Within r2SCAN+rVV10, the P21/c monoclinic phase of ZrO2 with Al dopants at 6.25% of cation sites and charge-neutralizing O vacancies at 1.56% of sites (on a (111) polar-phase template at +3% epitaxial strain, in its own energetically favored orientation, one Zr30Al2O63 quasirandom configuration) is found to have a crystal density of 5.784 g/cm3 and an effective polar-mode frequency of 334 cm⁻¹.

Within rev-vdW-DF2, solid Ga2(C6H14N3)2(Et)4 (molecular crystal, SG P-1, 1 f.u./primitive cell) is found to have a calculated density of 1.361 g/cm3.